[GGA-PBE] ordered In0.5Ga0.25Al0.25As (#6): E_f = -0.29 eV atom⁻¹
[PW91] ordered YAlSi0.5Ge0.5 (#12), superlattice period 2 + 2 (remark: doubtful: it includes the strain energy of another functional's geometry): E_f = -0.66 eV atom⁻¹
[GGA-PBEsol] AgAlSeS (P-4), 2 + 2 superlattice: E_f = -0.66 eV atom⁻¹
[r²SCAN] ordered Hf2PtAl0.5Ga0.5 (#47), superlattice period 1 + 1: E_f = -0.71 eV atom⁻¹
[GGA-PBE] TaCo2Al (#123): E_f = -0.39 eV atom⁻¹
[GGA-PBEsol] TaWMo4 (#67), superlattice period 2 + 2: E_f = -0.05 eV atom⁻¹
[MACE-MPA-0 (machine-learned potential)] Cs2WBr6 (Fm-3m): E_f = -1.29 eV atom⁻¹; vs measured: formation enthalpy = -1132 kJ/mol, or -1.304 eV/atom (single crystal, 298 K)
[LDA] Mn2Fe2Pt2CoNi (Pm), 1 + 1 superlattice (remark: doubtful: it includes the strain energy of another functional's geometry): E_f = 0.18 eV atom⁻¹
[LAK] SrPdPt (#74), superlattice period 1 + 1 (remark: doubtful: it includes the strain energy of another functional's geometry): E_f = -0.79 eV atom⁻¹
[GGA-PBE] Ni4SbPAs2 (Pmm2), 1 + 1 superlattice (remark: doubtful: it includes the strain energy of another functional's geometry): E_f = -0.27 eV atom⁻¹
[PET-OMat-S (machine-learned potential)] BaNiPdAs2 (#10), superlattice period 2 + 2: E_f = -0.68 eV atom⁻¹
[PET-MAD-S 1.6 (machine-learned potential)] ordered ZnTe0.25S0.25Se0.5 (#156), superlattice period 2 + 2: E_f = -0.80 eV atom⁻¹
[MACE-MPA-0 (machine-learned potential)] LiBiTiSnO6 (R3), 2 + 2 superlattice: E_f = -2.13 eV atom⁻¹
[GGA-PBE] TiSiN2O (Cc): E_f = -1.63 eV atom⁻¹
[r²SCAN] ordered CdSnS0.5SeTe0.5 (#25), superlattice period 2 + 2: E_f = -0.45 eV atom⁻¹
[AM05] Rb2SnCdI6 (P4/m) (remark: doubtful: it includes the strain energy of another functional's geometry): E_f = -0.97 eV atom⁻¹